4H-SiC (space group P63mc), interstitial Ti by DD-RSH-CAM (remark: a lower state may be missing; less sure for a partly filled d or f shell; a charge may not be stable; this method missed its lab check) -> (0/-1) thermodynamic transition level above the valence band edge 3.32 eV, (0/-1) thermodynamic transition level below the conduction band edge 0.02 eV